Task: estimate the PBE result for L12 InMg$_{3}$ (Pm-3m).
Answer: density of states within about 0.2 eV of the Fermi level 0.410 states/eV per atom, shear modulus (Hill average) 18.54 GPa, Young's modulus (Hill average) 48.03 GPa, elastic constant C11 62.86 GPa, elastic constant C12 27.27 GPa and elastic constant C44 19.05 GPa

Task: estimate the PBE result for In$_{4}$Ag (I4/mmm).
Answer: bulk modulus 39 GPa